Calculated properties

Calculations on La3NiGa [C2/m] with r2SCAN yield a nearest neighbours (Ga–Ga) of 2.52 Å, a nearest neighbours (Ni–Ni) of 2.62 Å, a nearest neighbours (La–Ni) of 2.88 Å and a nearest neighbours (La–La) of 3.13 Å.